Formula & Case & Theory & Remark & Quadrupole coupling C_Q of ¹¹⁵In [MHz] \\
\hline
non-crystalline InGaZnO4 formed by cooling at 270 kelvin per picosecond & In atom (bonded to 6 O; 3.84 Å from the defect) at an O vacancy holding two H (charge +2; as one H on metal and a hydroxyl; the missing O was bonded to 2 In, 1 Ga and 1 Zn; nearest metals Ga at 1.7 Å, Zn at 2.2 Å, In at 2.3 Å, In at 2.3 Å and In at 3.7 Å) & LAK on r²SCAN geometries & such values missed their lab check, which had only other elements; a learned potential made the glass; the sign means little, as η is near 1 & -154 \\